Simulation summary

With DFT (r2SCAN), we obtain for TiVSi₄ in No. 38 an electronic DOS in a window of about ±0.2 eV centered on the Fermi energy of 0.445 states/eV per atom. With PBE+D3(BJ), we obtain for a 2D sheet of beta-InSe in No. 194 (1 monolayer) a cleaving energy of 0.29 J m⁻². Calculations on SnSi₂ in No. 8 with DFT-PBEsol yield an E_form of 0.12 eV/atom. Calculations on a sheet of V2MoO8 in Cm (1 layer) with r²SCAN+rVV10 yield a theoretical min. direct gap of 2.084 eV. With MACE-MPA-0 (machine-learned potential), we obtain for Ta₂NbC₃ (101̄0) in No. 164 (slab thickness = 8.2 Å) a surface energy of 2.96 J m⁻². Calculations on indium on the silicon site (In_{Si}) in LaNi₂SnSi in No. 107 (1/5 substitution) with DFT-PBE yield an a-axis lattice constant of 4.357 Å, a unit cell dimension c of 10.15 Å, an average bond length at the dopant site (4 nearest neighbors) of 2.749 Å and a relative variation of the volume per atom of 2.799 %. Calculations on NiPt (101̄0) in No. 166 (slab thickness = 3.9 Å) with DFT-PBE yield an E_vac − E_F of 5.22 eV. With DFT-PBE, we obtain for Cs₃NbAl₂C₃ (101̄0) in No. 189 (slab thickness = 5.4 Å) an E_vac − E_F of 1.80 eV. With PET-MAD-S 1.6 (machine-learned potential), we obtain for Cd₂SSe (112̄0) in No. 156 (slab thickness = 4.2 Å) a surface energy of 0.32 J m⁻². Calculations on HfTiSi2 in Pmc21 with DFT-PBE yield an E_form of -0.77 eV/atom. Calculations on SrPbZrTiO6 in Pm with DFT-PBE yield a volumetric mass density of 6.314 g/cm^3, a mean nearest-neighbour (NN) spacing of 2.062 Å, a b lattice parameter of 4.055 Å, a unit cell dimension c of 8.070 Å, a cell angle beta (conventional cell) of 90.06 deg and a mean bond length at the Pb site for 8-fold coordination of 2.771 Å. Calculations on rock-salt BaSe (0 0 1) in No. 225 (slab thickness = 16.4 Å) with WC yield a theoretical min. direct gap of 1.834 eV. Experimentally, bulk BaSe (NaCl structure, Fm-3m) has a smallest direct gap of 3.66 eV (2 K, at X). Calculations on CaZrNP (112̄0) in No. 160 (slab thickness = 3.5 Å) with BLYP (remark: doubtful: it includes the strain energy of another functional's geometry) yield a surface energy of 0.54 J m⁻². With revPBE+D3(BJ), we obtain for the neutral zinc vacancy (V_{Zn}) in Ag₃Zn in No. 221 (32-atom simulation cell, Ag-rich chemical potentials) (remark: doubtful: it includes the strain energy of another functional's geometry) a defect formation enthalpy ΔH_f of 1.40 eV. With PET-MAD-S 1.6 (machine-learned potential), we obtain for V6BiSb3 in R3m a compression modulus of 111 GPa. With DFT-PBE, we obtain for the (110) surface of BeFeNi2 in P4/mmm (5.4 Å film) an electronic DOS in a window of about ±0.2 eV centered on the Fermi energy of 0.715 states/eV per atom, a spin polarisation of the electronic states near the Fermi level of -45.51 % and a maximum site-projected spin moment of 3.051 μ_B. With DFT (LDA), we obtain for WMoSi₄ in No. 12 an E_form of -0.51 eV/atom. With rev-vdW-DF2, we obtain for CaTlScN₂ in No. 160 (remark: doubtful: it includes the strain energy of another functional's geometry) an E_form of -0.93 eV/atom. With DFT-PBE, we obtain for a 2D sheet of HfSSe in No. 156 (4L) (remark: doubtful) an ionization energy of 5.83 eV. With revTPSS, we obtain for the neutral silicon vacancy (V_{Si}) (site 1 of 11) in GeSi₁₁ in No. 156 (48-atom simulation cell, Si-rich chemical potentials) (remark: doubtful: it includes the strain energy of another functional's geometry) a defect formation enthalpy ΔH_f of 2.69 eV. With rigid-ion Morse (force field), we obtain for TiSnO₄ (0 1 0) in No. 65 (slab thickness = 6.7 Å) a surface energy of 1.70 J m⁻². With DFT (r2SCAN), we obtain for a neutral arsenic-on-aluminum antisite (As_{Al}) (site 2 of 2) in GaAl₂As₃ in No. 156 (24-atom cell, chemical potentials of the pure elements) a defect formation enthalpy ΔH_f of 2.67 eV. With DFT-PBE, we obtain for Na2ZnGeO4 in C2/m (remark: without LO-TO splitting) a maximum zone-center phonon frequency (no LO-TO splitting) of 567 cm⁻¹. Calculations on a 2D sheet of TaWSe₄ in No. 12 (2L) with r²SCAN+rVV10 yield an E_vac − E_F of 5.52 eV.